DFT results

1. Ga$_4$Se$_3$S (No. 156), (0001) plane strained biaxially by -3%: rev-vdW-DF2 directionally averaged hole effective mass (harmonic mean) 0.325 m_e, strain energy 17.11 meV per atom, average in-plane stress (tensile positive) -3.869 GPa
2. SnSiGe$_2$O$_8$ (No. 2), (001) plane strained biaxially by +0.5%: GGA-PBEsol directionally averaged hole effective mass (harmonic mean) 1.442 m_e, strain energy 0.558 meV per atom, average in-plane stress (tensile positive) 1.807 GPa
3. TiZrO$_4$ (No. 166), at p = 20 GPa: GGA-PBEsol directionally averaged hole effective mass (harmonic mean) 0.721 m_e
4. CuYS$_2$ (No. 122): GGA-PBE (remark: doubtful) directionally averaged hole effective mass (harmonic mean) 1.598 m_e
5. Al$_2$PAs (No. 31): GGA-PBEsol (remark: doubtful) directionally averaged hole effective mass (harmonic mean) 0.444 m_e
6. Pb2STe (Pmm2), -3% biaxial strain in the (100) plane: GLLB-SC (remark: doubtful) directionally averaged hole effective mass (harmonic mean) 0.229 m_e
7. GeMgO$_2$ (No. 11), using the SnMgO$_2$ cell parameters: r²SCAN directionally averaged hole effective mass (harmonic mean) 1.186 m_e
8. MgZnO$_2$ (No. 156): PBE+D3 (remark: doubtful) directionally averaged hole effective mass (harmonic mean) 0.772 m_e
9. Zn$_2$ZrTiO$_6$ (No. 12), (001) plane strained biaxially by +2%, remaining dimensions unchanged: GGA-PBE (remark: doubtful) directionally averaged hole effective mass (harmonic mean) 1.930 m_e, strain energy 10.17 meV per atom
10. SnGeSSe (No. 26), (001) plane strained biaxially by +2%: rev-vdW-DF2 directionally averaged hole effective mass (harmonic mean) 0.374 m_e, strain energy 4.430 meV per atom, average in-plane stress (tensile positive) 1.476 GPa
11. inverse spinel Mg$_2$SnO$_4$ (No. 74), +1.5% shear deformation between [010] and [001]: GGA-PBE (remark: doubtful) directionally averaged hole effective mass (harmonic mean) 2.121 m_e
12. HgBe3S2Se2 (Pmm2), +1% biaxial strain in the (010) plane: PBEsol+D3(BJ) directionally averaged hole effective mass (harmonic mean) 0.631 m_e
13. Mg$_2$InAl$_3$O$_8$ (No. 8), (100) plane strained biaxially by -1.6%: PBEsol+D3(BJ) directionally averaged hole effective mass (harmonic mean) 3.760 m_e
14. TiSiC$_2$ (No. 156), (0001) plane strained biaxially by +0.75%: RPBE directionally averaged hole effective mass (harmonic mean) 0.325 m_e
15. HfZrO$_4$ (No. 7): mBJ directionally averaged hole effective mass (harmonic mean) 2.078 m_e
16. HfZr$_2$TiO$_8$ (No. 3), +2.25% shear deformation between [010] and [001]: GGA-PBEsol (remark: doubtful) directionally averaged hole effective mass (harmonic mean) 2.887 m_e